Simulation summary

With DFT (PBEsol), we obtain for tetragonal MoAgGa2 (space group P4/mmm, tetragonal) a bulk modulus K of 156 GPa. Calculations on Rb2MgThSe4 (space group P2/m) with DFT (PBEsol) yield a bulk modulus K of 37 GPa. Calculations on tetragonal CaLaRu2Sn2 (space group P4mm, tetragonal) with DFT (PBEsol) yield a bulk modulus K of 71 GPa. With DFT (PBEsol), we obtain for tetragonal ZrTi2N3 (space group P4/nmm, tetragonal) a bulk modulus K of 276 GPa.